Calculated properties

We ran PBEsol on HSE06 geometries on a N self-interstitial adjacent to the H interstitial in hexagonal GaN (charge +1, spin 1/2, about C1 symmetry, nucleus: Ga with 4 N at 1.95 to 1.97 Å, 2.91 Å from the atom with the most spin) and found that its ⁶⁹Ga quadrupole coupling constant is -3.80 MHz and its spin density integrated over the atom's Voronoi cell is 0.003 electrons.